1. NbW3S4Se4 (Pm), -1.5% uniaxial strain along [010]: r2SCAN+D3(BJ) maximum distance from Nb to its first-shell neighbors 2.588 Å, ⟨ε⊥⟩ 0.272 %
2. NbMo3S8 (Imm2): PBE+D3(BJ) maximum distance from Nb to its first-shell neighbors 2.445 Å
3. Nb8CN7 (C2/m), -1% uniaxial deformation along [100]: r²SCAN maximum distance from Nb to its first-shell neighbors 2.225 Å, ⟨ε⊥⟩ 0.257 %
4. Ta2Nb2V2C5N (Pm), +2% (001) biaxial strain: PBEsol maximum distance from Nb to its first-shell neighbors 2.186 Å, strain perpendicular to the (001) plane -2.539 %
5. NbW3S5Se3 (Pm), +2.25% biaxial strain in the (001) plane: PBE+D3(BJ) maximum distance from Nb to its first-shell neighbors 2.573 Å, strain perpendicular to the (001) plane -0.725 %
6. NbWRu2O8 (P2/m), -0.8% biaxial strain in the (100) plane: PBE maximum distance from Nb to its first-shell neighbors 2.012 Å, strain perpendicular to the (100) plane 1.101 %
7. Ta2NbN3 (Imm2), +1.2% uniaxial strain along [001]: PBEsol maximum distance from Nb to its first-shell neighbors 2.245 Å, ⟨ε⊥⟩ -0.253 %
8. Nb2MnSi6 (C222), +3% biaxial strain in the (001) plane: PBE maximum distance from Nb to its first-shell neighbors 2.809 Å, strain perpendicular to the (001) plane -1.392 %